PBE0-D3(BJ) on r2SCAN+rVV10 geometries predicts that one Ne atom in ZnSnO$_3$ (amorphous) (lowest-energy site in one cell, centered 2.23 Å from the nearest atom of the pristine glass, shortest contact Ne–O 2.47 Å) (remark: not checked against measurements; a learned potential made the glass; a lower site may be missing) has an incorporation energy E$_{inc}$ (free-gas reference, negative means bound) of 0.72 eV.
LAK on r2SCAN geometries predicts that an O atom (bonded to 4 Zn; 3.27 Å from the defect) at an O vacancy (charge 0; the missing O was bonded to 1 In, 1 Ga and 2 Zn; nearest metals Zn at 1.8 Å, In at 1.9 Å, Zn at 1.9 Å, Ga at 2.5 Å and Zn at 3.4 Å) in amorphous In-Ga-Zn-O (In:Ga:Zn = 1:1:2) (remark: such values missed their lab check; a learned potential made the glass) has a NQCC C_Q for ¹⁷O of 3.01 MHz.